* rhombohedral antimony tritelluride [R-3m], tellurium antisite on the antimony site (Te_Sb): r²SCAN+rVV10 with HSE06 band edges transition level ε(-1/+1) measured from the VBM 0.10 eV, transition level ε(-1/+1) measured down from the CBM 0.33 eV